Computed values

polar orthorhombic (Pca21) ZrO2 with Si on 6.25% of the cation sites, with the dopants filling adjacent cation planes in turn, normal to the polar phase's b axis (stress-free, Zr30Si2O64 cell) was studied in HSE (remark: not checked against measurements), where its mean optical permittivity equals 4.59.
Within HSE, the polar o-phase of ZrO2 (space group Pca2_1) doped with Mo at 12.5% of cation sites and charge-balanced by vacancies on 6.25% of cation sites (zero stress, one Zr26Mo4O64 special quasirandom structure (SQS)) (remark: not checked against measurements; the polar phase is strongly distorted) is found to have a mean optical permittivity of 4.66.
Within LDA, 6.25 cat.% Y + 6.25 cat.% Ga co-doped tetragonal ZrO2 (P42/nmc) with compensating O vacancies on 3.12% of O sites (zero stress, one Zr28Y2Ga2O62 special quasirandom structure (SQS)) (remark: not checked against measurements) is found to have a mean optical permittivity of 5.39.
monoclinic (P21/c) HfO2 with Be on 9.38% of the cation sites and compensating vacancies on 4.69% of the O sites (stress-free, one quasi-random Hf29Be3O61 cell) was studied in r²SCAN (remark: not checked against measurements), where its mean optical permittivity equals 4.31.
tetragonal (P42/nmc) HfO2 with Ce on 6.25% of the cation sites (clamped to the polar phase's (111) plane at +1% biaxial strain, in its own lowest orientation, one quasi-random Hf30Ce2O64 cell) was studied in LDA (remark: not checked against measurements; the tetragonal cell is distorted, and is tetragonal only on average), where its mean optical permittivity equals 5.35.
monoclinic HfO2 of space group P21/c doped with Gd (6.25% of cation sites) and Ti (3.12% of cation sites), compensated by vacancies on 1.56% of O sites (zero stress, one Hf29Gd2TiO63 special quasirandom structure (SQS)) was studied in r²SCAN (remark: not checked against measurements), where its mean optical permittivity equals 4.54.
tetragonal (P42/nmc) HfO2 (clamped to the polar phase's (111) plane at 0% biaxial strain, in its own lowest orientation) was studied in r²SCAN (remark: not checked against measurements), where its mean optical permittivity equals 4.74.
Ti-doped tetragonal Hf0.5Zr0.5O2 (P42/nmc) with 3.12% of the cation sites substituted (zero stress, one Zr16Hf15TiO64 special quasirandom structure (SQS)) was studied in HSE (remark: not checked against measurements), where its mean optical permittivity equals 4.63.
m-phase Hf0.5Zr0.5O2 (P21/c) containing yttrium at 12.5% and tungsten at 6.25% of all cations (zero stress, one Hf13Zr13Y4W2O64 special quasirandom structure (SQS)) was studied in HSE (remark: not checked against measurements), where its mean optical permittivity equals 4.41.
m-phase Hf0.5Zr0.5O2 (P21/c) containing gallium at 6.25% and tantalum at 6.25% of all cations (zero stress, one Hf14Zr14Ga2Ta2O64 special quasirandom structure (SQS)) was studied in LDA (remark: not checked against measurements), where its mean optical permittivity equals 5.18.
Within LDA, Ca-doped polar orthorhombic ZrO2 (Pca2₁) with Ca on 9.38% of cation sites and charge-compensating vacancies on 4.69% of O sites (zero stress, one Zr29Ca3O61 special quasirandom structure (SQS)) (remark: not checked against measurements; the polar phase is strongly distorted) is found to have a mean optical permittivity of 5.26.
Within r²SCAN, monoclinic (P21/c) Hf0.5Zr0.5O2 with Y on 12.5% of the cation sites and Nb on 12.5% of the cation sites (stress-free, one quasi-random Hf12Zr12Y4Nb4O64 cell) (remark: not checked against measurements) is found to have a mean optical permittivity of 4.81.
monoclinic ZrO2 of space group P21/c doped with La (3.12% of cation sites) and Gd (3.12% of cation sites), compensated by vacancies on 1.56% of O sites (zero stress, one Zr30LaGdO63 special quasirandom structure (SQS)) was studied in HSE (remark: not checked against measurements), where its mean optical permittivity equals 4.46.
Within r²SCAN, t-phase Hf0.5Zr0.5O2 (P42/nmc) with 6.25% Y (cation-site basis) and 1.56% compensating O vacancies (O-site basis) (lattice-matched to the polar phase's (001) plane under -2% biaxial strain, own minimum-energy orientation, cation disorder from a single Hf15Zr15Y2O63 SQS) (remark: not checked against measurements) is found to have a mean optical permittivity of 4.86.
monoclinic (P21/c) ZrO2 with Ti on 6.25% of the cation sites (stress-free, one quasi-random Zr30Ti2O64 cell) was studied in r²SCAN (remark: not checked against measurements), where its mean optical permittivity equals 4.96.
Within r²SCAN, Hf0.5Zr0.5O2 (Pca2₁) doped with Ge at 9.38% of the cation sublattice (zero stress, one Zr15Hf14Ge3O64 special quasirandom structure (SQS)) (remark: not checked against measurements) is found to have a mean optical permittivity of 4.79.
Within HSE, monoclinic (P21/c) ZrO2 with S on 6.25% of the anion sites (fully relaxed Zr32O60S4 supercell) (remark: not checked against measurements) is found to have a mean optical permittivity of 4.97.
monoclinic (P21/c) ZrO2 with Nb on 6.25% of the cation sites and N on 3.12% of the anion sites (stress-free, one quasi-random Zr30Nb2O62N2 cell) was studied in GGA-PBEsol (remark: not checked against measurements), where its mean optical permittivity equals 5.54.
t-phase HfO2 (P42/nmc) with 6.25% Y (cation-site basis) and 1.56% compensating O vacancies (O-site basis) (lattice-matched to the polar phase's (111) plane under +3% biaxial strain, own minimum-energy orientation, cation disorder from a single Hf30Y2O63 SQS) was studied in LDA (remark: not checked against measurements; the tetragonal cell is distorted, and is tetragonal only on average), where its mean optical permittivity equals 5.05.
Within GGA-PBEsol, t-phase HfO2 (P42/nmc) with 12.5% Bi (cation-site basis) and 3.12% compensating O vacancies (O-site basis) (zero stress, one Hf28Bi4O62 special quasirandom structure (SQS)) (remark: not checked against measurements; the tetragonal cell is distorted, and is tetragonal only on average) is found to have a mean optical permittivity of 5.42.
tetragonal (P42/nmc) HfO2 with Lu on 12.5% of the cation sites and Nb on 12.5% of the cation sites (stress-free, one quasi-random Hf24Lu4Nb4O64 cell) was studied in r²SCAN (remark: not checked against measurements; the tetragonal cell is distorted, and is tetragonal only on average), where its mean optical permittivity equals 4.81.
ZrO2 with the monoclinic P21/c structure and 3.12% cationic substitution by Ge (zero stress, one Zr31GeO64 special quasirandom structure (SQS)) was studied in HSE (remark: not checked against measurements), where its mean optical permittivity equals 4.50.
12.5 cat.% Al + 6.25 cat.% Ti co-doped tetragonal Hf0.5Zr0.5O2 (P42/nmc) with compensating O vacancies on 3.12% of O sites (zero stress, one Hf13Zr13Al4Ti2O62 special quasirandom structure (SQS)) was studied in HSE (remark: not checked against measurements; the tetragonal cell is distorted, and is tetragonal only on average), where its mean optical permittivity equals 4.34.
Within r²SCAN, HfO2 in the monoclinic P21/c structure, cation sublattice 12.5% occupied by P and 3.12% vacant to compensate the dopant charge (zero stress, one Hf27P4O64 special quasirandom structure (SQS)) (remark: not checked against measurements) is found to have a mean optical permittivity of 4.23.
Within r²SCAN, vacancy-compensated Sc-doped HfO2 (monoclinic, P21/c) with 12.5% Sc on cation sites and 3.12% vacancies on O sites (zero stress, one Hf28Sc4O62 special quasirandom structure (SQS)) (remark: not checked against measurements) is found to have a mean optical permittivity of 4.47.
Within LDA, tetragonal (P42/nmc) HfO2 with Mg on 3.12% of the cation sites and compensating vacancies on 1.56% of the O sites (clamped to the polar phase's (111) plane at 0% biaxial strain, in its own lowest orientation, one quasi-random Hf31MgO63 cell) (remark: not checked against measurements; the tetragonal cell is distorted, and is tetragonal only on average) is found to have a mean optical permittivity of 5.09.
Within r²SCAN, tetragonal (P42/nmc) Hf0.5Zr0.5O2 with Mg on 6.25% of the cation sites and compensating vacancies on 3.12% of the O sites (clamped to the polar phase's (111) plane at 0% biaxial strain, in its own lowest orientation, one quasi-random Hf15Zr15Mg2O62 cell) (remark: not checked against measurements; the tetragonal cell is distorted, and is tetragonal only on average) is found to have a mean optical permittivity of 4.75.
tetragonal (P42/nmc) Hf0.5Zr0.5O2 with Ca on 3.12% of the cation sites and compensating vacancies on 1.56% of the O sites (clamped to the polar phase's (111) plane at +1% biaxial strain, in its own lowest orientation, one quasi-random Zr16Hf15CaO63 cell) was studied in LDA (remark: not checked against measurements), where its mean optical permittivity equals 5.32.
Within GGA-PBEsol, monoclinic ZrO2 of space group P21/c doped with La (12.5% of cation sites) and Ce (6.25% of cation sites), compensated by vacancies on 3.12% of O sites (zero stress, one Zr26La4Ce2O62 special quasirandom structure (SQS)) (remark: not checked against measurements) is found to have a mean optical permittivity of 5.32.
Within LDA, (In, Ta)-codoped t-ZrO2 (P42/nmc) with dopants on 6.25% and 6.25% of cation sites, respectively (zero stress, one Zr28In2Ta2O64 special quasirandom structure (SQS)) (remark: not checked against measurements) is found to have a mean optical permittivity of 5.58.
t-phase ZrO2 (P42/nmc) with 6.25% Ca (cation-site basis) and 3.12% compensating O vacancies (O-site basis) (zero stress, one Zr30Ca2O62 special quasirandom structure (SQS)) was studied in LDA (remark: not checked against measurements; the cell is held, and may deform if free), where its mean optical permittivity equals 5.44.
cation–anion codoped Pca2₁ Hf0.5Zr0.5O2 (La on 3.12% of cation sites, F on 1.56% of anion sites) (zero stress, one Zr16Hf15LaO63F special quasirandom structure (SQS)) was studied in r²SCAN+rVV10 (remark: not checked against measurements), where its mean optical permittivity equals 4.86.